Q: What does TM give for LiYRhP (F-43m)?
A: The enthalpy of formation is -0.74 eV per atom.

Task: estimate the rSCAN result for ZrGe (Fm-3m).
Answer: enthalpy of formation -0.86 eV per atom

Q: What does HSE06 give for ZnLaSi (I-4m2) (remark: doubtful: it includes the strain energy of another functional's geometry)?
A: The enthalpy of formation is -0.69 eV per atom.

Q: What does WC give for ZnMgGeSe4 (I-4)?
A: The enthalpy of formation is -0.62 eV per atom.

Q: What does LAK give for NbTaLi2Se6 (R3) (remark: doubtful: it includes the strain energy of another functional's geometry)?
A: The enthalpy of formation is -0.86 eV per atom.

Task: estimate the MS-B86bl result for AuAg2Pd6Lu3 (C2/m) (remark: doubtful: it includes the strain energy of another functional's geometry).
Answer: enthalpy of formation -0.80 eV per atom

Task: estimate the PBEsol result for MgZr3Cu2NiAl2 (Amm2).
Answer: enthalpy of formation -0.39 eV per atom

Q: What does LDA give for ZnPbPAs (R3m)?
A: The enthalpy of formation is -0.01 eV per atom.

Task: estimate the WC result for In3Co5 (Im-3m) (remark: doubtful: it includes the strain energy of another functional's geometry).
Answer: enthalpy of formation 0.19 eV per atom

Q: What does PET-MAD-S 1.6 (machine-learned potential) give for Al2Cd2ZnS6 (P1)?
A: The enthalpy of formation is -1.05 eV per atom.

Task: estimate the r2SCAN+D3(BJ) result for RbCsMgBr3Cl (Imm2) (remark: doubtful: it includes the strain energy of another functional's geometry).
Answer: enthalpy of formation -2.16 eV per atom

Q: What does PET-MAD-S 1.6 (machine-learned potential) give for HfZn2 (P6/mmm)?
A: The enthalpy of formation is -0.29 eV per atom.

Q: What does r2SCAN give for AlGa2InSb4 (I-4)?
A: The enthalpy of formation is -0.24 eV per atom.

Task: estimate the PBEsol result for BGa3Al4N8 (P3m1).
Answer: enthalpy of formation -0.98 eV per atom

Q: What does PET-MAD-S 1.6 (machine-learned potential) give for SnPdF6 (R-3)?
A: The enthalpy of formation is -2.09 eV per atom.

Task: estimate the r2SCAN result for RuMo2 (Fd-3m).
Answer: enthalpy of formation 0.35 eV per atom

Q: What does r2SCAN give for GaAg3 (P-6m2)?
A: The enthalpy of formation is 0.00 eV per atom.

Task: estimate the r2SCAN result for IrLiSe2 (R-3m).
Answer: enthalpy of formation -0.68 eV per atom

Q: What does LDA give for Cd4ZnS2Te3 (R3m)?
A: The enthalpy of formation is -0.46 eV per atom.

Task: estimate the HSE06 result for KPH2 (Imm2).
Answer: enthalpy of formation -0.31 eV per atom

Task: estimate the PBEsol result for YLa3As4 (Cmmm).
Answer: enthalpy of formation -1.54 eV per atom

Q: What does PET-MAD-S 1.6+D3(BJ) (machine-learned potential) give for TaK2SCl5 (I4mm)?
A: The enthalpy of formation is -1.90 eV per atom.

Q: What does r2SCAN+D3(BJ)-ATM give for Bi2Sr2S5 (C2/m) (remark: doubtful: it includes the strain energy of another functional's geometry)?
A: The enthalpy of formation is -1.32 eV per atom.

Task: estimate the r2SCAN result for La3KCs2Te6 (C2/m).
Answer: enthalpy of formation -1.76 eV per atom